DFT results

* ZnAg2SiS2Te2 (space group C2, no. 5): r2SCAN+SOC effective mass of electrons 0.16 m_0
* Rb2H2S (space group C2/c, no. 15): r²SCAN effective mass of electrons 0.63 m_0
* Al2InP2As (space group I-4m2, no. 119): WC (remark: doubtful) effective mass of electrons 0.33 m_0
* Zn3MgHg3Se7 (space group P1, no. 1): SOGGA (remark: doubtful: the gap is so narrow that the bands may be inverted) effective mass of electrons 0.03 m_0
* ZnAlAsO (space group Pca21): r2SCAN+D3(BJ) effective mass of electrons 0.17 m_0
* Ga3InTe3Se (space group P3m1, no. 156): HLE17 effective mass of electrons 0.14 m_0
* AlScN2 (space group R3m, no. 160): PBEsol effective mass of electrons 1.28 m_0
* VScO4 (space group Cmcm, no. 63): vdW-DF3-opt1 effective mass of electrons 1.10 m_0
* CaAgRbH4 (space group I4mm, no. 107): BLYP effective mass of electrons 1.19 m_0
* CdPb2SSe2 (space group Imm2, no. 44): HSE06 (remark: doubtful) effective mass of electrons 0.18 m_0
* AlAgSTe (space group I212121, no. 24): PBEsol effective mass of electrons 0.17 m_0
* Ag3SbSe3 (space group R3c, no. 161): r²SCAN effective mass of electrons 0.40 m_0
* GaBa2O3Cl (space group P4/nmm, no. 129): r2SCAN+rVV10 effective mass of electrons 0.39 m_0
* RbZnP (space group P63/mmc): TASK effective mass of electrons 0.46 m_0
* RbKCs2Se2 (space group P-4m2, no. 115): HSE03+SOC effective mass of electrons 0.34 m_0
* Ga2In3Sb5 (space group Cm, no. 8): HSE06 effective mass of electrons 0.02 m_0
* IrZrLiSi (space group F-43m, no. 216): PBEsol effective mass of electrons 0.44 m_0
* Zn2Hg2BeTe5 (space group R3m, no. 160): r2SCAN+D3(BJ) effective mass of electrons 0.08 m_0
* GaIn3Cu4O8 (space group P-3m1, no. 164): r²SCAN effective mass of electrons 0.49 m_0
* Sr2SiGeO6 (space group P21, no. 4): LDA effective mass of electrons 0.43 m_0
* HfSnK2Te3Se (space group Pm, no. 6): mBEEF (remark: doubtful) effective mass of electrons 0.57 m_0
* MgHgZn2Se4 (space group R3m): r²SCAN effective mass of electrons 0.10 m_0
* CaZn4O5 (space group I4/mmm): PBEsol effective mass of electrons 0.19 m_0
* Ag2BeI4 (space group I-42m, no. 121): rSCAN effective mass of electrons 0.26 m_0